formula; case; method; remark; attacked-Ta Bader charge [e]; net atomic charge of the leaving N from Bader analysis [e]; Bader charge on the attacking H atom of the molecule [e]; AIM charge on the hydrogen atom being transferred [e]
Ta3N5 in the amorphous state; reaction Ta-N + H2 → Ta-H + H-N of one molecule with one Ta-N bond, at one 2.2 Å bond picked for a low transition state, with the attacked Ta bonded to 6 N, and the leaving N to 4 Ta at angles of 96°, 98° and 160° to the bond, at the transition state; r2SCAN+rVV10; "a learned potential made the glass; the attacked bond doesn't fully break"; 2.56; -1.52; -0.33; 0.25